Q: What does r2SCAN+rVV10 give for ordered Si0.75Ge0.25O2 (I-42m)?
A: The reciprocal of the direction-averaged inverse hole effective mass is 2.493 m_e.

Q: What does DFT-PBEsol give for Al3GaZn2O8 (Cm) (lattice parameters set to Zn2InAl3O8 values) (remark: doubtful)?
A: The reciprocal of the direction-averaged inverse hole effective mass is 1.798 m_e.

Task: estimate the rSCAN result for AgLi2F3 (P-3m1) (remark: doubtful).
Answer: reciprocal of the direction-averaged inverse hole effective mass 3.263 m_e

Q: What does HSE06+D3(BJ) give for C2H4N2S2 (P21/c) (pressure: 2 GPa) (remark: doubtful)?
A: The reciprocal of the direction-averaged inverse hole effective mass is 2.188 m_e.